Calculations on ordered Ge0.2Si0.8C (space group I-4m2, no. 119) ([110] axis strained uniaxially by -2.4%) with GFN1-xTB (tight binding) yield a theoretical smallest direct gap of 2.278 eV. With HSEsol, we obtain for In2YN3 (space group P-3m1, no. 164) a theoretical smallest direct gap of 1.693 eV.